Computed values

Within SevenNet-0 (machine-learned potential), Sn₂TiLiO₆ (I4/m, tetragonal) (remark: without LO-TO splitting) is found to have a top zone-centre optical mode of 861 cm⁻¹.

C3H3N3S3 (P-1) (at 1 GPa) was studied in CHGNet 0.3.0+D3(BJ) (machine-learned potential) (remark: without LO-TO splitting), where its top zone-centre optical mode equals 2894 cm⁻¹.

RuBeSi (I4mm, tetragonal) was studied in SevenNet-l3i5+D3(BJ) (machine-learned potential) (remark: without LO-TO splitting), where its top zone-centre optical mode equals 540 cm⁻¹.

MnPd2Al4 (R-3m) was studied in SevenNet-0 (machine-learned potential) (remark: without LO-TO splitting), where its top zone-centre optical mode equals 304 cm⁻¹.

Within optPBE-vdW, BiAg₃O₄ (P4̄3m, cubic) (remark: without LO-TO splitting) is found to have a top zone-centre optical mode of 461 cm⁻¹.

Within GFN1-xTB (tight binding), HfSi₃C₄ (Amm2, orthorhombic) (remark: without LO-TO splitting) is found to have a top zone-centre optical mode of 768 cm⁻¹.

LiHg2TlS4 (I-42m) was studied in PBEsol+D3(BJ) (remark: without LO-TO splitting), where its top zone-centre optical mode equals 429 cm⁻¹.

Within SevenNet-0 (machine-learned potential), La2Co4GeSb3 (P-4m2) (remark: without LO-TO splitting) is found to have a top zone-centre optical mode of 205 cm⁻¹.

Within MACE-MPA-0 (machine-learned potential), Cd₆SSe₄Te (P3m1, trigonal) (remark: without LO-TO splitting) is found to have a top zone-centre optical mode of 245 cm⁻¹.

Nb₃ZrSi₂Sn₂ (P6̄m2, hexagonal) was studied in PBEsol (remark: without LO-TO splitting), where its top zone-centre optical mode equals 423 cm⁻¹.

Within PET-MAD-S 1.6 (machine-learned potential), Zn₂SrTl₂S₄ (C2/m, monoclinic) (remark: without LO-TO splitting) is found to have a top zone-centre optical mode of 295 cm⁻¹.

Within SevenNet-0 (machine-learned potential), PdLu₂BaO₅ (P4/mbm, tetragonal) (remark: without LO-TO splitting) is found to have a top zone-centre optical mode of 678 cm⁻¹.

C₁₆Cl₈N₂ (P1̄, triclinic) was studied in r2SCAN+D3(BJ) (remark: without LO-TO splitting), where its top zone-centre optical mode equals 2269 cm⁻¹.

MoCo2Ni (I4/mmm) was studied in MACE-MPA-0 (machine-learned potential) (remark: without LO-TO splitting), where its top zone-centre optical mode equals 211 cm⁻¹.

Within MACE-MPA-0 (machine-learned potential), Ga₂IrTi₆ (P6̄2m, hexagonal) (remark: without LO-TO splitting) is found to have a top zone-centre optical mode of 232 cm⁻¹.

Within PET-OMat-S (machine-learned potential), Fe8Co3Pt2Ni3 (Amm2) (remark: without LO-TO splitting) is found to have a top zone-centre optical mode of 287 cm⁻¹.

Within Stillinger-Weber (force field), HgZnSSe (P3m1, trigonal) (-4.5% biaxial strain in the (10-10) plane, other dimensions held) (remark: without LO-TO splitting) is found to have a top zone-centre optical mode of 443 cm⁻¹.

Sc3HfN4 (Cmmm) was studied in MACE-MPA-0 (machine-learned potential) (remark: without LO-TO splitting), where its top zone-centre optical mode equals 610 cm⁻¹.

Within MACE-MPA-0 (machine-learned potential), Sn₃Si₃C₈ (R3m, rhombohedral) (remark: without LO-TO splitting) is found to have a top zone-centre optical mode of 921 cm⁻¹.

Pd₂Ru₃Sc₆ (Immm, orthorhombic) was studied in SevenNet-l3i5 (machine-learned potential) (remark: without LO-TO splitting), where its top zone-centre optical mode equals 251 cm⁻¹.

Within PBEsol, BaMoV2O8 (P-3m1) (remark: without LO-TO splitting) is found to have a top zone-centre optical mode of 924 cm⁻¹.

ZnAlInO₄ (R3m, rhombohedral) was studied in PBEsol (remark: without LO-TO splitting), where its top zone-centre optical mode equals 675 cm⁻¹.

Within EAM (force field), Cu₄Pd₂Co (R3m, rhombohedral) (remark: without LO-TO splitting) is found to have a top zone-centre optical mode of 268 cm⁻¹.

GaInSb₂ (R3̄m, rhombohedral) was studied in SevenNet-l3i5 (machine-learned potential) (remark: without LO-TO splitting), where its top zone-centre optical mode equals 101 cm⁻¹.